When the reaction Si-Si + NH3 → Si-NH2 + H-Si of one molecule with one Si-Si bond in amorphous silicon nitride with excess silicon and 13 at.% incorporated H (SiN:H, simulated as Si$_{52}$N$_{56}$H$_{16}$) (at one 2.43 Å bond picked for a low transition state, with the attacked Si bonded to 3 N and 1 Si, and the leaving Si to 1 H, 2 N and 1 Si at angles of 106°, 110° and 117° to the bond, with the molecule beside it, before it reacts) is calculated with r2SCAN+rVV10 (remark: the glass is a bond-switching model), the separation between the attacked Si and the departing Si is 2.44 angstrom, the d(Si–N) between the attacked atom and the N from the molecule is 4.32 angstrom, the separation between the incoming molecule's N and the transferred H is 1.02 angstrom and the distance between the leaving Si and the transferred H is 3.26 angstrom.